DFT results

β-AlCaNaF6, mobile holes (h⁺) by r2SCAN+SOC (remark: The holes are so heavy that they may hop rather than move in bands, which the calculation assumes) → S (300 K, doping 1e+18 cm⁻³) 830 μV K⁻¹, S (300 K, doping 1e+19 cm⁻³) 632 μV K⁻¹, S (300 K, doping 1e+20 cm⁻³) 434 μV K⁻¹, S (300 K, doping 1e+21 cm⁻³) 233 μV K⁻¹
Li6TeO6 (lithium orthotellurate) (R-3) by r2SCAN → theoretical E_gap 3.90 eV